First-principles data

| formula | space group | functional | average TD-DFT excitation energy of the F-center absorption band [eV] | TD-DFT energy of the lowest component of the F-centre absorption band [eV] | TD-DFT splitting of the F-centre absorption band [eV] |
|---|---|---|---|---|---|
| Be4Al6O12S | I-43m | TDDFT on the F centre (PBE0, in an embedded cluster) | 2.81 | 2.81 | 0.00 |
| K4MgCl6 | R-3c | TDDFT on the F centre (PBE0, in an embedded cluster) | 2.86 | 2.63 | 0.48 |